{"compound": "Sr3As4", "space_group": "Fdd2", "system": "temperature: 600, bands: hse06, carriers: electrons, doping: 19", "method": "strained cells' levels (r²SCAN, without spin-orbit coupling)", "CBM deformation potential E_def [eV]": 2.3}